Computed values

rutile SnO2 in No. 136, oxygen vacancy paired with aluminum on the tin site, charge +2, spin 1/2, about Cs symmetry, nucleus: Sn with 6 O at 2.02 to 2.24 Å, 2.24 Å from the atom with the most spin by r²SCAN on HSE06 geometries (remark: the isotropic part lacks core polarization) → a_iso(¹¹⁹Sn) 109 MHz, A_dip(¹¹⁹Sn) (A∥ = A_iso + 2A_dip) 5.74 MHz